Simulation summary

| compound | case | theory | remark | result |
|---|---|---|---|---|
| freestanding HfO2 membrane with (001) faces and 8 cation layers, derived from the polar oIII polymorph (Pca2_1) | polar c axis, in-plane lattice parameters relaxed, as-cut surface areas, clean surfaces, faces labeled by the as-cut polarization | r2SCAN+rVV10 | this method missed its lab check; the film left that phase as it relaxed, and what it became depends on the search | relative change in interlayer spacing from the bulk value for cation layers 1 and 2 (layer 1 at the positive face of the polarisation) 3.8 %; relative change in interlayer spacing from the bulk value for cation layers 2 and 3 (layer 1 at the positive face of the polarisation) 6.2 %; relative change in interlayer spacing from the bulk value for cation layers 3 and 4 (layer 1 at the positive face of the polarisation) 4.0 %; relative change in interlayer spacing from the bulk value for cation layers 4 and 5 (layer 1 at the positive face of the polarisation) 5.6 %; relative change in interlayer spacing from the bulk value for cation layers 5 and 6 (layer 1 at the positive face of the polarisation) 4.0 %; relative change in interlayer spacing from the bulk value for cation layers 6 and 7 (layer 1 at the positive face of the polarisation) 6.2 % |
| freestanding ZrO2 membrane with (101) faces and 8 cation layers, derived from the polar oIII polymorph (Pca2_1) | P ∥ c, NH2⁻(ads) on the P+ face and H⁺(ads) on the P− face, 1 of each per 37 Å² cell | r2SCAN+rVV10 | not checked against measurements | relative change in interlayer spacing from the bulk value for cation layers 1 and 2 (layer 1 at the positive face of the polarisation) -9.0 %; relative change in interlayer spacing from the bulk value for cation layers 2 and 3 (layer 1 at the positive face of the polarisation) 1.9 %; relative change in interlayer spacing from the bulk value for cation layers 3 and 4 (layer 1 at the positive face of the polarisation) 0.2 %; relative change in interlayer spacing from the bulk value for cation layers 4 and 5 (layer 1 at the positive face of the polarisation) 0.3 %; relative change in interlayer spacing from the bulk value for cation layers 5 and 6 (layer 1 at the positive face of the polarisation) -1.7 %; relative change in interlayer spacing from the bulk value for cation layers 6 and 7 (layer 1 at the positive face of the polarisation) 5.2 % |
| unsupported (001) nanosheet comprising 6 cationic layers of m-Hf0.5Zr0.5O2 (P21/c) | bare, with alternating planes of hafnium and zirconium | r2SCAN+rVV10 | this method missed its lab check | relaxation of the metal-layer spacing d_1,2 compared with the bulk crystal (first layer on the side with the higher vacuum energy level) 1.6 %; relaxation of the metal-layer spacing d_2,3 compared with the bulk crystal (first layer on the side with the higher vacuum energy level) 1.3 %; relaxation of the metal-layer spacing d_3,4 compared with the bulk crystal (first layer on the side with the higher vacuum energy level) 1.0 %; relaxation of the metal-layer spacing d_4,5 compared with the bulk crystal (first layer on the side with the higher vacuum energy level) 1.3 %; relaxation of the metal-layer spacing d_5,6 compared with the bulk crystal (first layer on the side with the higher vacuum energy level) 1.6 % |